Formula	Space group	Functional	Result
Ag₂MgF₅	Pbcn	r²SCAN	mean Bader basin volume (Ag) 18.2 Å³; mean Bader basin volume (Mg) 4.5 Å³; mean Bader basin volume (F) 14.6 Å³
Fe4CoSi	P4/mmm	r2SCAN with spin–orbit coupling	orbital moments (spins along c, Co) 0.059 μB; orbital moments (spins along a, Co) 0.061 μB
Pb₂ZnF₆	P4₂/ncm	r²SCAN	nearest neighbours (Zn–F) 1.99 Å; nearest neighbours (Pb–F) 2.49 Å
MgTi₃V₅O₁₆	P1	r2SCAN+U	electron density of states mass 3.0 m_e; effective density of conduction states at 300 K 1.3e+20 per cm³; distance to the next conduction band of its spin 0.20 eV; distance to the conduction bottom of the other spin 0.61 eV; hole mass 19 m_e; hole density of states mass 11 m_e